IrAl (Pm-3m), (110) antiphase boundary, nominal translation 1/2[1-11], laterally offset from the ideal structure, under 3% out-of-plane compression, accounting for work against that fixed stress by RPBE on r2SCAN geometries (remark: the same calculation in r2SCAN missed its lab check) -> planar fault energy 705 mJ/m²
a-GaZnO (Ga:Zn = 1:5), O atom (neighbours Zn at 1.89 Å (which has 3 O), Ga at 1.89 Å (3 O), Zn at 2.08 Å (4 O), Zn at 2.10 Å (4 O); 2.57 Å from the defect) at an O vacancy (charge +1; the missing O was bonded to 1 Ga and 2 Zn; nearest metals Ga at 1.8 Å, Zn at 1.9 Å, Zn at 2.6 Å, Zn at 2.8 Å and Zn at 2.9 Å) by LAK on r2SCAN geometries (remark: a learned potential made the glass; this form is never the stable one in HSE06) -> atomic s spin population ρs in the PAW sphere 0.007 electrons, p contribution to the atom's net spin in its projector augmented-wave (PAW) sphere 0.051 electrons
cristobalite-like germanium(IV) selenide (I-42d), Mgᵢ center by r2SCAN+rVV10 with HSE06 band edges (remark: a further charge may be stable; a lower state may be missing) -> highest thermodynamically stable charge state 2 e, lowest charge state that is stable 0.00 e
Ge monolayer on Si(001)-(2×1), bare except at the reaction site, reaction C2H5* → H* + C2H4(g) (β-hydride elimination; the group's β H atom goes to a surface Ge atom that is two bonds from its site) at the two atoms of one dimer (Ge-C2H5 and Ge-H), cell cross-section 2.36 nm² parallel to the surface by HSE06-D3(BJ)//r2SCAN+rVV10 (remark: not checked against measurements; a state with two lone dangling bonds may have a lower, spin-polarized form; its electronic state is in doubt) -> reaction energy with products at infinite separation 2.10 eV, desorption energy of the gaseous product 0.67 eV